According to DFT-LDA, silver in Fm-3m, no. 225 (remark: doubtful) has an electronic density of states near the Fermi level (within about 0.2 eV) of 0.252 states/eV per atom.
At the DFT (PBE) level, Mn3Rh6Pt3B5 in P-62m shows a lattice parameter a of 9.013 Å and a c lattice constant of 2.966 Å.
At the WC level, LuLi₂Cl₅ in I4/m, no. 87 shows a cell volume per atom of 23 Å³ per atom.
According to PET-MAD-S 1.6 (machine-learned potential), Al8P2As3Sb3 in P3m1 (+1.2% uniaxial strain along [0001]) has a cell volume per atom of 25 Å³ per atom.
At the DFT (PBEsol) level, SnSi₇C₅Ge₃ in Pm, no. 6 shows a formation energy from the elements of 0.4 eV atom⁻¹.
According to DFT (PBEsol), LaTeCl in P4/nmm (-3.6% uniaxial strain along [110], other dimensions held) has a calculated bandgap of 0.3 eV.
At the DFT (PBE) level, PbTiCa₂O₆ in Amm2, no. 38 shows a formation energy from the elements of -2.3 eV atom⁻¹.
At the PET-MAD-S 1.6 (machine-learned potential) level, Sn₈PtPd in C222, no. 21 (uniaxially strained by +3% along [100]) shows a ΔE vs. the undeformed cell of 4.546 meV/atom and a uniaxial stress (tension positive) of 2.004 GPa.
According to PBE+D3, Bi3Te2S in P-3m1 (-2.4% biaxial strain in the (0001) plane) (remark: without LO-TO splitting) has a highest Γ-point phonon frequency of 217 cm-1.
According to DFT-LDA, Ni₄PdCo₅ in P3m1, no. 156 has a net spin moment of 1.1 μ_B/atom.
According to DFT (PBEsol), NbVW2 in Cm has an electronic density of states near the Fermi level (within about 0.4 eV) of 0.756 states/eV per atom and a total energy with respect to the P2/m configuration with 50% unlike-atom pairs of -1.186 meV/atom.
At the DFT (r2SCAN) level, a sheet of germanium diselenide (biaxially strained in plane by +3.2%) (remark: without LO-TO splitting) shows a highest Γ-point phonon frequency of 295 cm-1.
At the DFT (PBEsol) level, Ga₂InAs₂Sb in P3m1, no. 156 shows a cell volume per atom of 27 Å³ per atom.
At the PBE+rVV10L level, TaV2MoCN3 in P3m1 shows a DOS at EF of 0.278 states/eV per atom.
According to revTPSS, cubic molybdenum monocarbide (at 3 GPa) has a cell volume per atom of 10 Å³ per atom.
At the DFT (PBE) level, CoY₂Si₂ in C2/m, no. 12 shows a formation energy from the elements of -0.8 eV atom⁻¹.
At the DFT (PBEsol) level, Co₂Fe₃ in I4/mmm, no. 139 (+2.25% equibiaxial strain in (001)) shows an out-of-plane strain normal to (001) of -2.376 %.
According to DFT (r2SCAN), BaSrTi2O6 in R3m has a cell volume per atom of 12 Å³ per atom.
At the DFT (PBE) level, LiKHI in P4mm, no. 99 (+1.5% equibiaxial strain in (100)) shows a c lattice constant of 7.076 Å, a calculated density of 2.485 g/cm3, a mean nearest-neighbour (NN) spacing of 2.418 Å, a shortest bond length from K to its first coordination sphere of 2.943 Å, a first-shell K bond distance (max.) of 2.943 Å and an out-of-plane strain normal to (100) of -0.215 %.
According to DFT (PBE), SnHf₂Ba₃O₉ in P4/mmm, no. 123 has a direction-averaged hole mass mh (harmonic mean) of 1.176 m0.
At the DFT (PBE) level, MgCdZnS3 in P3m1 shows a conduction-band effective mass of 0.17 m0.
In the lab, Gd2O3 (phase not stated) shows a density of 7.41 g/cm³ (theoretical (fully dense)). According to DFT (PBEsol), Gd2O3 in P6/mmm has a calculated density of 6.287 g/cm3, a mean nearest-neighbour (NN) spacing of 2.316 Å, a lattice parameter a of 5.992 Å, a c lattice constant of 3.079 Å and a mean Gd-site bond distance (CN = 6) of 2.316 Å.
According to DFT (PBE), SnTiPb₂O₆ in Amm2, no. 38 has a cell volume per atom of 14 Å³ per atom.
At the EAM (force field) level, Ni₃Pt₂Co₄Fe₅ in P4mm, no. 99 shows a c44 of 120.5 GPa.